| formula | functional | remark | result |
|---|---|---|---|
| the gas-phase reaction Ta(NtBu)(OMe)3 → Ta(NtBu)(OMe)2 + OMe | CCSD(T)//PBE0-D3(BJ) | not checked against measurements | bond-breaking enthalpy at 298 K 478.1 kJ mol⁻¹ |
| the gas-phase dissociative electron attachment e⁻ + Ga(OiPr) → Ga + OiPr⁻ | r²SCAN-D4//ωB97X-D3(BJ) | not checked against measurements | thermodynamic threshold (T = 0 K) 2.35 eV |